DFT results

Within r2SCAN+rVV10, trigonal AlIr2Y3Mg3 (space group P31m) is found to have a DOS within ~0.4 eV of E_F of 0.575 states/eV per atom.
triclinic Pt3NiRh6Ir4 (space group P1) was studied in DFT (r2SCAN), where its volume per atom equals 14.0 Å³ per atom.
In2SnO5 (space group Cmcm) was studied in DFT (PBEsol), where its electron effective mass equals 0.20 m_e.
Within r2SCAN+rVV10, the (1 1 0) surface of tetragonal RhMg2 (space group I4/mmm) (film thickness 8.9 Å) is found to have an E_vac − E_F of 4.15 eV.